Computed values

Q: What does DFT (PBEsol) give for Ni₄Mn₃Fe (space group I4/mmm, No. 139) (remark: doubtful: the cell and its end members may not have kept one structure)?
A: The NiFe–NiMn mixing energy (P4/mmm endmembers as reference) is 42.07 meV atom⁻¹.